crystal; case; functional; work of adhesion to Zn(0001) (r2SCAN+rVV10) [J/m2]; Wad/W_coh with Zn(0001) (r²SCAN+rVV10)
WC-type NbN; partner: Zn(0001), face: (0 0 1); r2SCAN+rVV10; 3.51; 2.95